Calculated properties

PBEsol predicts that CaNiN [P42/mmc] has a magnetic moment of 0.00 μB/atom.
r2SCAN predicts that N4WZr2 [Fd-3m] has a magnetic moment of 0.00 μB/atom.
r2SCAN+rVV10 gives Be3P4Sb2 [I-4m2] a magnetic moment of 0.00 μB/atom.
r2SCAN+D4 gives HfZrPt2GeSi [P21/m] a magnetic moment of 0.00 μB/atom.
r2SCAN+U gives BaNi2TiO6 [C2/m] a magnetic moment of 0.05 μB/atom.
r2SCAN+U predicts that VOF (vanadium(III) oxyfluoride) [P41212] has a magnetic moment of 0.67 μB/atom.
r2SCAN gives PON (phosphorus oxynitride) [Pnma] a magnetic moment of 0.00 μB/atom.
r2SCAN+rVV10 predicts that Cr2SSe2 [Pna21] has a magnetic moment of 1.20 μB/atom.
PBEsol predicts that TiV [Pm-3m] has a magnetic moment of 0.00 μB/atom.
r2SCAN+U gives CoF6Nb [C2/c] a magnetic moment of 0.25 μB/atom.
r2SCAN gives Al2BGaN4 [Pc] a magnetic moment of 0.00 μB/atom.
r2SCAN predicts that O4Zn2Zr [P4122] has a magnetic moment of 0.00 μB/atom.
SCAN predicts that Sr3As2 (strontium arsenide) [R-3c] has a magnetic moment of 0.00 μB/atom.
r2SCAN+rVV10 gives CHA-type silicon dioxide a magnetic moment of 0.00 μB/atom.
r2SCAN+rVV10 gives CaCrSb [P-62m] a magnetic moment of 0.00 μB/atom.
r2SCAN predicts that C4SbZr5 [P63/mmc] has a magnetic moment of 0.00 μB/atom.
r2SCAN gives B2S3 (diboron trisulfide) [Cc] a magnetic moment of 0.00 μB/atom.
r2SCAN gives Mo2PdRh15 [P-6m2] a magnetic moment of 0.00 μB/atom.
r2SCAN gives Ca3N2 (calcium nitride) [P-4c2] a magnetic moment of 0.00 μB/atom.
r2SCAN predicts that HfN5SrY3 [P21/m] has a magnetic moment of 0.00 μB/atom.
r2SCAN predicts that AlCa2W [Pmma] (remark: the magnetic order is undecided) has a magnetic moment of 0.01 μB/atom.
r2SCAN+rVV10 predicts that Mo2S5 (molybdenum(V) sulfide) [C2/m] has a magnetic moment of 0.00 μB/atom.
r2SCAN+U predicts that MoO4Ta [P-421m] has a magnetic moment of 0.00 μB/atom.
r2SCAN+rVV10 predicts that Cr2RuS5 [P63/mmc] (remark: the magnetic order is undecided) has a magnetic moment of 0.00 μB/atom.